Computed values

| crystal | symmetry | system | method | result |
|---|---|---|---|---|
| cubic intermetallic TiNi4Au | No. 216 | neutral nickel-on-titanium antisite, 24-atom supercell, referenced to the pure elements | r2SCAN+rVV10 | formation energy E_f 3.4 eV |
| trigonal cesium yttrium manganese bromide (CsYMnBr6) | No. 149 | (11-20)-oriented surface, 7.0 Å thick film | r2SCAN | ionization potential (IP) 7.0 eV |
| tetragonal hafnium silicide (Hf2Si) | No. 140 | lead at the silicon position, 1-in-8 replacement | r2SCAN+SOC | N(E) within ~0.4 eV of E_F 0.411 states/eV per atom |
| RuRh2Co | P4/mmm | - | MACE-MPA-0 (machine-learned potential) | cell volume per atom 13 A^3/atom |